DFT results

* tetragonal ordered Ba<sub>0.5</sub>Sr<sub>0.5</sub>TiSn<sub>2</sub>O<sub>6</sub> [I4mm, #107]: AM05 (remark: doubtful: it includes the strain energy of another functional's geometry) ΔH<sub>mix</sub> relative to BaTiSn<sub>2</sub>O<sub>6</sub> (P4mm) and SrTiSn<sub>2</sub>O<sub>6</sub> (P4mm) 1.753 meV per atom